[MS0] HfSe4Ti (Pc) (remark: doubtful: it includes the strain energy of another functional's geometry): energy of mixing from HfSe2 and TiSe2 in the Pca21 structure = 9.238 meV/atom